Crystal; Case; Method; Mean distance from Be to 4 As neighbours (for the defect's Be, 64-site cell, one k-point) [Å]; Mean distance from Si to 4 As neighbours (for the defect's Si, 64-site cell, one k-point) [Å]
ZB GaAs; (Si_{Ga}–Be_{Ga}) defect complex, q = 0, point group Cs; PBEsol at r2SCAN's lattice; 2.290; 2.410